DFT results

FeRu2V in Fm-3m, No. 225, Mo(V), on 1 of 8 sublattice sites; DFT-PBEsol; cell length a 5.923 angstrom; mean distance between the dopant and its 8 nearest neighbours 2.601 angstrom; relative change in mean atomic volume 0.758 %